First-principles data

crystal; symmetry; case; method; remark; ⁶⁹Ga isotropic hyperfine coupling [MHz]; b(⁶⁹Ga) (axial hf term, A∥ = a + 2b) [MHz]
wurtzite GaN; No. 186; N interstitial (N_i), charge +2, spin 1/2, about C1 symmetry, nucleus: Ga with 4 N at 1.89 to 2.05 Å, 2.77 Å from the atom with the most spin; PBEsol on HSE06 geometries; the isotropic part lacks core polarization; 110; 22.9
beta-Ga2O3; No. 12; Ga-site Cu (Cu_Ga), charge 0, spin 1, on the Ga site with 6 O at a mean 2.00 Å, about Cs symmetry, nucleus: Ga with 4 O at 1.83 to 1.87 Å, 3.28 Å from the atom with the most spin; DD-PBE0 on HSE06 geometries; the isotropic part lacks core polarization; -7.18; 0.45
InGaZnO4; No. 10; vacancy–Ga complex (v_Zn–Ga_Zn), Ga and Zn ordered in rows, charge 0, spin 1/2, about Cs symmetry, nucleus: Ga with 5 O at 1.86 to 2.15 Å, 4.47 Å from the atom with the most spin, mean of 2 alike; PBEsol on HSE06 geometries; "this charge is never the stable one; the isotropic part lacks core polarization"; -8.76; 0.35
zinc-blende GaAs; -; gallium–arsenic divacancy (v_Ga–v_As), charge +1, spin 1/2, about Cs symmetry, nucleus: Ga with 4 As at 2.41 to 2.51 Å, 4.6 Å from the atom with the most spin, mean of 2 alike; HSE; "sensitive to the k-mesh; rough, as it's sensitive to the k-mesh; the isotropic part lacks core polarization"; -17.0; -0.41